Computed values

La2TaNb3Ru4 (C222) was studied in BLYP, where its computed band gap E_g equals 0.00 eV.

Within MS-PBEl, YZr4O9 (P1) (pressurized to 7.5 GPa) is found to have a computed band gap E_g of 0.00 eV.

RuGe2 (C2/m) (pressurized to 15 GPa) was studied in r2SCAN, where its unit-cell parameter a equals 8.819 angstrom, its length of lattice vector b equals 2.989 angstrom, its lattice parameter c equals 7.485 angstrom, its density equals 9.484 g/cm3, its mean nearest-neighbour (NN) spacing equals 2.430 angstrom and its shortest Ru nearest-neighbour distance equals 2.444 angstrom.

Within MACE-MPA-0+D3(BJ) (machine-learned potential), CaMgY4O8 (Amm2) is found to have a highest Gamma-point phonon wavenumber of the calculated cell of 598.3 cm^-1.